Computed values

| Formula | Space group | Case | Method | Remark | Isotropic ⁹¹Zr HFCC [MHz] |
|---|---|---|---|---|---|
| m-zirconium oxide | - | complex formed by substitutional Ge on the Zr site and substitutional N on the O site, charge 0, spin 1/2, on the O site with 3 Zr at a mean 2.09 Å, about C1 symmetry, nucleus: Zr with 6 O at 2.05 to 2.31 Å and 1 N at 2.25 Å, 2.25 Å from the atom with the most spin | HSE06 | this charge is never the stable one; the isotropic part is numerically unsure by about 3 MHz; the isotropic part lacks core polarization | 14.1 |
| ordered Hf<sub>0.5</sub>Zr<sub>0.5</sub>O<sub>2</sub> | Pc | complex formed by substitutional Al on the Zr site and substitutional W on the Hf site, polar orthorhombic phase, Hf and Zr in alternate (001) planes, charge -1, spin 1, about C1 symmetry, nucleus: Zr with 7 O at 2.04 to 2.28 Å, 3.46 Å from the atom with the most spin | r2SCAN on HSE06 geometries | hardly checked against measurements for such a metal; the isotropic part is numerically unsure by about 3 MHz; the isotropic part lacks core polarization; in a test radical the isotropic part was over 25% off the all-electron value | -6.20 |
| zircon-type ZrSiO<sub>4</sub> | - | complex formed by substitutional N on the O site and substitutional Y on the Zr site, charge 0, spin 1, about Cs symmetry, nucleus: Zr with 7 O at 2.06 to 2.30 Å and 1 N at 2.26 Å, 2.26 Å from the atom with the most spin | r2SCAN on HSE06 geometries | the isotropic part is numerically unsure by about 3 MHz; the isotropic part lacks core polarization; in a test radical the isotropic part was over 25% off the all-electron value | 10.4 |
| beta-gallia | - | complex formed by substitutional Zr on the Ga site and interstitial O, charge 0, spin 1/2, on the Ga site with 6 O at a mean 2.00 Å, about C1 symmetry, nucleus: Zr with 7 O at 2.05 to 2.24 Å, part of the defect, 2.08 Å from the atom with the most spin | HSE06 | this charge is never the stable one; the isotropic part is numerically unsure by about 3 MHz; the isotropic part lacks core polarization | 16.1 |